DFT results

tetragonal YbBi2O4Br [P4/mmm, No. 123] / r2SCAN / heat of formation -2.0 eV per atom